First-principles data

HSE06-D3(BJ)//r2SCAN+rVV10 predicts that the reaction In(CH3COO)* + 2 F* → In vacancy + InF2(CH3COO)(g) at a top In atom (originally bonded to 3 O and 3 F) on fluorinated bixbyite In2O3(111) with 3.4 F/nm² (1.78 nm² cell) (remark: not checked against measurements; a state may be metastable) has an energy required for desorption of the etch product of 5.76 eV.